Computed values

With DFT (r2SCAN), we obtain for NpPt(110) surface (space group No. 63) (top layer Pt, then Np) a moment within spheres of topmost atoms (Np) of 3.75 μB.

Calculations on Sr3CaSn4O12(010) surface (space group No. 6) (top layer Sr2O2, then 2 O, from the bulk band edges) with DFT (r2SCAN) yield an electron affinity of 1.58 eV.

With DFT (r2SCAN), we obtain for one gallium and one palladium atom with their lattice sites swapped in SrPd5Ga2 (space group No. 71) (charge: 0) an energy to exchange two nearby atoms of 1.25 eV.

With r²SCAN+rVV10, we obtain for Sr5In2P6(010) surface (space group No. 55) (top layer a half-occupied layer of Sr, then Sr and P) a computed gap at face of 0.00 eV.

With DFT (r2SCAN), we obtain for perovskite LaPdO3(001) surface (top layer 2 O, then O) a work function of 5.25 eV.

With hybrid DFT (HSE06), we obtain for a substitutional Ca impurity at the Zr site next to a substitutional Ca impurity at the Zr site in monoclinic zirconium(IV) oxide (space group No. 14) (remark: the host may rearrange around Ca_Zr–Ca_Zr(-1); the host may rearrange around Ca_Zr–Ca_Zr(-2)) a transition level above valence band (-1/-2) of 1.17 eV and a transition level below conduction band (-1/-2) of 4.04 eV.

With DFT (r2SCAN), we obtain for one boron and one ruthenium atom with their lattice sites swapped in RuB2 (ruthenium diboride) (space group No. 59) (charge: 0) (remark: ends as another defect, in which an exchanged atom lies far from the site that it was given) an energy to exchange two nearby atoms of 5.33 eV.

Calculations on a Te substitutional next to a Zn substitutional in diamond cubic elemental silicon with DFT (r2SCAN) yield a binding energy (positive if they attract) (Te_Si(+2) + Zn_Si(-1) → Te_Si–Zn_Si(+1)) of 1.77 eV and a binding energy (positive if they attract) (Te_Si(+2) + Zn_Si(-2) → Te_Si–Zn_Si(0)) of 2.29 eV.

With r²SCAN+U, we obtain for Fe2ScF9(0001) surface (space group No. 164) (top layer a half-occupied layer of F, then Fe) a filled surface states above valence top of 1.96 eV and a tensile surface stress averaged over directions of -0.1 N/m.

With r²SCAN with HSE06 band edges, we obtain for a vacancy on the Rh sublattice in BaRh2Ge4S6 (space group No. 61) an emission width at 300 K (electron capture at charge 0) of 0.30 eV.

With r²SCAN+rVV10, we obtain for the random-alloy phase of CdxZn1−xS (x = 0.896) (space group No. 186) a volume of 24.4 Å³/atom.

With DFT (r2SCAN), we obtain for the (001) surface of Y3ScIn12 (space group P4/mmm) (ending in 2 In over ScIn and, on the other side, ending in YIn over 2 In, YIn, 2 In and YIn) a mean surface energy of 0.82 J/m² and a mean tensile surface stress averaged over directions of 1.7 N/m.

With DFT (r2SCAN), we obtain for Co2MnSn(100) surface (space group No. 225) (top layer 2 Co, then MnSn) a work function of 4.20 eV.

Calculations on C8H7CoN3O2S2 (space group No. 2) with r²SCAN+rVV10 yield a layer spacing in the crystal of 9.05 Å and a shortest contact between layers of 2.50 Å.

With hybrid DFT (HSE06), we obtain for the (10-10) surface of BaH2 (space group P63/mmc) (ending in half a plane of H over BaH, from the bulk band edges) an electron affinity of 1.66 eV.

Calculations on a substitutional W impurity at the Hf site next to a substitutional Y impurity at the Hf site in HfZrO4 (hafnium zirconate) (space group No. 7) (chemically ordered alloy) with hybrid DFT (HSE06) (remark: shallow levels aren't counted) yield a highest stable charge of 1 e.